Computed values

* 1L-MoS2 on polar 1L-CuGaP2Se6, 2×2 on 1×1 supercell, polar layer strained to match, on reversing its polarization from pointing away from MoS2 to pointing toward it: HSE06-D3(BJ) on r²SCAN+rVV10 geometries (remark: not checked against measurements) change in the electrostatic potential step (vacuum above minus below) 0.679 V
* 1L-BN on polar 1L-CuInP2Se6, √7×√7 on 1×1 cells, rotated by 19°, the polar layer strained to fit, as the polar layer's dipole switches from away from BN to toward it: HSE06-D3(BJ) on r²SCAN+rVV10 geometries (remark: not checked against measurements) change in the electrostatic potential step (vacuum above minus below) 0.766 V